loss of Cl⁻ from ScCl3(CO) on gas-phase electron attachment to leave neutral ScCl2(CO)
functional: ωB97M-V//ωB97X-D3(BJ)
remark: not checked against measurements; unsure, as CCSD(T) disagrees
thermochemical threshold energy at 0 K: 1.19 eV

triniobium octaiodide (Nb3I8) in R-3m
functional: rev-vdW-DF2
remark: not checked against measurements; open d shells are described poorly without a U
formation energy (from solid Nb and I₂ gas): -0.83 eV/atom

tetragonal (P42/nmc) HfO2 with Be on 9.38% of the cation sites and compensating vacancies on 4.69% of the O sites, stress-free, one quasi-random Hf29Be3O61 cell
functional: r²SCAN+rVV10
remark: the tetragonal cell is distorted, and is tetragonal only on average
density: 9.741 g/cm³
effective polar phonon frequency: 251 cm-1

the reaction N2H4* → 2 NH2* on Ru(0001) precovered with 9.8 NH per nm², 1.02 nm² cell
functional: harmonic transition-state theory on rev-vdW-DF2
remark: this method missed its lab check on clean surfaces' barriers; the barrier may be too high, as the path starts above the reactants' lowest state; the layer rearranges into a higher form than its reference, and a lower one may exist; any barrier to entering the layer is left out
log10 of the reaction probability per collision from the gas (300 °C, if the layer doesn't block it): -2.4

MoOI4 adsorbed on Si-terminated Mo5Si3(110)
functional: optB88-vdW//rev-vdW-DF2
remark: the same calculation in rev-vdW-DF2 missed its lab check on binding energies; some starts fell apart, so it may be short-lived
harmonic free energy of adsorption at 10 Pa (200 °C): -2.86 eV
harmonic free energy of adsorption at 10 Pa (300 °C): -2.55 eV
harmonic free energy of adsorption at 10 Pa (400 °C): -2.25 eV

tetragonal (P4mm) PbTiO3(001) sandwiched between short-circuited Pt(001) electrodes, 17 cation planes thick, ending in PbO, fcc Pt strained to fit the film, abrupt single-domain model, with Sr in place of all the outermost cations at its top interface, polarized toward the top interface
functional: LDA on r²SCAN+rVV10 geometries
remark: not checked against measurements; carriers spilled into the film in r2SCAN+rVV10, so barriers and fields reflect a pinned band edge, not the interface
out-of-plane electric field in the film (negative if it opposes the polarization): -3.8 MV/cm

bare Ru(0001) surface relative to amorphous SiO2 with 4.1 OH nm⁻², initial uptake of (2,4-dimethylpentadienyl)(ethylcyclopentadienyl)ruthenium after the inhibitor (dimethylamino)trimethylsilane (100 Pa; a full layer wherever it stays), precursor partial pressure 10 Pa
functional: transition-state theory on r²SCAN+rVV10 (no better than guessing on published processes)
remark: this method missed its lab check on sticking probabilities; first steps on ideal surfaces, not a film's selectivity; one patch of a glass that a learned potential made; the slab has a lower form; this approach missed its lab check on selectivity; uptake on Ru(0001) may be too high; uptake on SiO2 is rough
log10 of the uptake rate on Ru(0001) over that on SiO2 (150 °C): 23.6
log10 of the uptake rate on Ru(0001) over that on SiO2 (250 °C): 19.2

Nb adatom on free-standing O-doped 1H-MoS2 monolayer (one upper-face S replaced by O)
functional: r²SCAN+rVV10
remark: this method missed its lab check
energy relative to the free atom (at the transition state for passing through): -0.77 eV
energy relative to bulk Nb (at the transition state for passing through): 6.00 eV
energy relative to an adatom on the pristine sheet (at the transition state for passing through): 1.89 eV